r2SCAN+rVV10 run on Y in place of Hf at the 180° domain wall on (010) in polar orthorhombic (Pca21) Hf0.5Zr0.5O2, with the tetragonal pattern kept and the polar layers in register, cations ordered in planes that alternate along c, at -1% biaxial strain across the polar axis, charge -1, defect at (0, 0, 0) of the non-polar parent's cell, one defect per 53 Å² of wall, wall moving with oxygen staying in its cation tetrahedron (remark: not checked against measurements) finished: clean-wall barrier for an equal wall area = 0.097 eV
r2SCAN+rVV10 run on proton bound to O at the head-to-tail 90° domain wall on (101) in tetragonal PbTiO3, charge state +1, defect at fractional coordinates (0, 0.5, 0.5) of the nonpolar parent cell, one defect per 89 Å² of domain wall (remark: not checked against measurements; a lower bound) finished: clean-wall barrier for an equal wall area = 0.043 eV
HSE06 on r2SCAN+rVV10 geometries run on wurtzite ZnO with Hf replacing Zn at the 180° domain wall on (213̄0), stepped IDB* (a kink each 2½ cells), propagating through movement of those kinks, net defect charge +2, one defect in each 89 Å² of wall (remark: not checked against measurements) finished: clean-wall barrier for an equal wall area = 0.486 eV